Computed values

| Crystal | Space group | System | Method | Adsorption energy of H by HSE06 [eV] | Adsorption energy of S by HSE06 [eV] | Adsorption energy of H less that of S by HSE06 [eV] |
|---|---|---|---|---|---|---|
| La2Ir2Ga | C2/c | (11-1) surface | the study of adsorption in HSE06 (starting from r2SCAN's structures) | -0.83 | -2.88 | 2.06 |